Simulation summary

r2SCAN+rVV10 gives RuO₂(100) on top of rhombohedral BaTiO₃(112̄0) a shortest distance across of 1.92 Å and an interface dipole of 1.06 eV.